Computed values

YNiB2 (space group Amm2) by HSEsol → volume per atom 13.3 Å^3/atom